Compound  System  Functional  Remark  Binding energy per atom against free atoms (positive if bound) [eV]
a 5-atom Pt cluster on Cu(111)  lowest form found, unreacted with the surface  DFT-PBEsol  the same calculation in r2SCAN+rVV10 missed its lab check; a larger cell may hold a lower, longer shape; the program warned about an electronic state  5.57